Calculated properties

[ωB97M-V/C-PCM//B3LYP-D4] aqueous cleavage of the Si-Si bond of SiH(OSiH3)(SiH3)-SiH3 (a cluster model of silicon's native oxide) by HF2⁻ with NH4⁺, associative mechanism, 3 additional explicit waters, preformed etchant complex at 1 mol/L (remark: this method missed its lab check): relative free energy of the product complex (PC) at 25 °C, with the sum of the isolated reactants set to zero = -94.3 kJ/mol
[ωB97M-V/C-PCM//B3LYP-D4] hydrolysis of the Si-Si bond in Si(OH)3-SiH2F (a cluster model of silicon) in aqueous solution, associative reaction in pure water with 3 more waters included explicitly (remark: this method missed its lab check): relative free energy of the product complex (PC) at 25 °C, with the sum of the isolated reactants set to zero = -108.5 kJ/mol
[ωB97M-V/C-PCM//B3LYP-D4] the aqueous cleavage of the Ti-O bond of TiF3-OSi(OH)3 (a cluster model of a silicate of Ti) by HF with H3O⁺, 3 further explicit waters, etchant at 1 mol/L, its parts already together, a path on which the metal first binds the new group (remark: this method missed its lab check; includes the metal's uptake of water; the metal may hold too few waters; forms with a further bridge, which can be much lower, were left out): relative free energy of the product complex (PC) at 25 °C, with the sum of the isolated reactants set to zero = -42.7 kJ/mol
[LC-ωPBE-D3(BJ)/SMD//B3LYP-D4] aqueous-phase scission of the silicon–oxygen bond in SiF3-OSiH3 (a molecular model for SiO2) by H3PO4, associative pathway, 3 additional explicit waters, etchant concentration 1 mol/L (remark: this method missed its lab check): relative free energy of the product complex (PC) at 25 °C, with the sum of the isolated reactants set to zero = 23.3 kJ/mol
[PBE0-D3(BJ)/SMD//B3LYP-D4] Si–O bond-breaking reaction of the SiO2 model cluster Si(OH)F2-OSi(OH)3 with HF and HCl in water, associative mechanism, 3 additional explicit waters, preformed etchant complex at 1 mol/L (remark: this method missed its lab check): relative free energy of the product complex (PC) at 25 °C, with the sum of the isolated reactants set to zero = 14.0 kJ/mol
[LC-ωPBE-D3(BJ)/SMD//B3LYP-D4] OH⁻-mediated Ge–Si bond scission in the SiGe model cluster Ge(SiH3)(OH)2-SiH3 in water, associative pathway, 6 additional explicit waters, etchant concentration 1 mol/L (remark: this method missed its lab check): relative free energy of the product complex (PC) at 25 °C, with the sum of the isolated reactants set to zero = -22.9 kJ/mol